acetylacetone (enol) adsorbed on fluorinated monoclinic HfO2(-111), with 18.3 F per nm², coverage 0.76 per nm², intact
functional: r2SCAN+rVV10
remark: the surface is metastable, as it has a lower form; a bond of the surface opens
net atoms-in-molecules (Bader) charge on the adsorbate: 0.23 e
ΔE_vac on adsorption: -2.11 eV

low-density amorphous structure of InGaZnO4 at 5.53 grams per cubic centimetre, O atom (bonded to 2 In and 1 Zn; 2.86 Å from the defect) at an O vacancy holding two H (charge +2; as one H on metal and a hydroxyl; the missing O was bonded to 2 In and 1 Zn; nearest metals In at 2.1 Å, In at 2.1 Å, Zn at 2.6 Å, Zn at 3.6 Å and Zn at 3.6 Å)
functional: DFT (r2SCAN)
remark: such values missed their lab check; a learned potential made the glass
¹⁷O quadrupole coupling constant (C_Q): 4.12 MHz
electric field gradient asymmetry parameter: 0.77

amorphous In-Ga-Zn oxide (In:Ga:Zn = 1:3:2), O atom (neighbours Ga at 1.85 Å (which has 4 O), Ga at 1.87 Å (4 O), Zn at 2.14 Å (3 O), Zn at 2.31 Å (4 O); 2.53 Å from the defect) at an O vacancy (charge 0; the missing O was bonded to 1 Ga and 3 Zn; nearest metals Zn at 1.4 Å, Ga at 1.6 Å, Zn at 2.0 Å, Zn at 2.0 Å and Ga at 3.1 Å), 1 eV broadening, energy scale calibrated to ZnO's measured peak
functional: LAK with a full core hole on r2SCAN geometries
remark: not checked against measurements; a learned potential made the glass
peak absorption cross section at the oxygen K edge (1st peak out of 2): 1.35 Mb
O K-edge absorption cross section at the 2nd of 2 peaks: 0.43 Mb

product adduct in the gas-phase ligand-exchange reaction of WF6 with Al(CH3)2Cl to give WClF5 and Al(CH3)2F, singlet spin state
functional: PW6B95-D3(BJ)//ωB97X-D3(BJ)
remark: not checked against measurements
298 K enthalpy referenced to the isolated reactants: -45.8 kJ/mol

the Zr vacancy on Al/Zr-terminated L12 Zr3Al(100), top atoms shifted to the lowest form found in the cut's own cell
functional: DFT (PBEsol)
remark: the same calculation in r2SCAN missed its lab check on pure metals' adatoms
migration energy barrier: 1.83 eV
effective diffusion barrier, formation energy plus migration barrier, stoichiometric crystal at 300 °C: 3.29 eV

pristine Cu(111), reaction Hf(OtBu)4 → C16H35HfO4* + H* (by C-H scission; Hf(OtBu)4 = tetrakis(tert-butoxo)hafnium), 1.48 nm² supercell, gas pressure 10 Pa
functional: transition-state theory on optB88-vdW//r2SCAN+rVV10
remark: r2SCAN+rVV10 missed its lab check on sticking probabilities; assumes that the H is carried off
log₁₀ of the net reaction rate per surface site (s⁻¹) at 150 °C, side reactions ignored: -5.2
log₁₀ of the net reaction rate per surface site (s⁻¹) at 250 °C, side reactions ignored: -5.3
log₁₀ of the net reaction rate per surface site (s⁻¹) at 350 °C, side reactions ignored: -5.3
log₁₀ of the net reaction rate per surface site (s⁻¹) at 450 °C, side reactions ignored: -5.3

α-quartz SiO2 (P3221), Mg on Si's site next to Sn on Si's site, charge -2
functional: DFT (r2SCAN)
remark: such values missed their lab check
initial-state O 1s BE shift vs. pristine bulk (one atom, 1.1 Å from defect center): -3.25 eV
initial-state O 1s BE shift vs. pristine bulk (one atom, 2.2 Å from defect center): -3.67 eV
initial-state O 1s BE shift vs. pristine bulk (one atom, 2.6 Å from defect center): -1.87 eV
initial-state O 1s BE shift vs. pristine bulk (one atom, 2.7 Å from defect center): -3.86 eV
initial-state ΔE_B(O 1s), defective minus perfect crystal, for a single atom 3.0 Å from the defect centre (lower signed value of 2 site types there): -3.82 eV
initial-state O 1s core-level binding energy shift relative to the pristine crystal for an atom 3.0 Å from the defect center (higher value of 2 inequivalent site types at that distance): -1.86 eV

beta-Ga2O3 (C2/m), interstitial Li, charge +1, no free-carrier scattering, 1e20 defects/cm³, averaged over directions
functional: HSE06 (partly with r2SCAN force constants) + T-matrix and Boltzmann transport
remark: the same calculation in r2SCAN missed its lab check on dopants that give free carriers; the defect's scattering is probably a little low
κ_lat at 300 K with defect-induced IFC changes alone (defect mass set to zero): 14.6 W m-1 K-1